DFT results

At the r2SCAN on HSE06 geometries level, interstitial O in α-Al2O3 (space group R-3c) (charge +2, spin 1, about C1 symmetry, nucleus: O with 4 Al at 1.87 to 2.02 Å, 2.19 Å from the atom with the most spin) (remark: a lower, rearranged state exists; the ground state is unsure; in a test radical the isotropic part was over 25% off the all-electron value) shows a ¹⁷O isotropic hyperfine coupling constant of -17.5 MHz and an anisotropic ¹⁷O hyperfine coupling constant b (A∥ = a + 2b) of -17.0 MHz.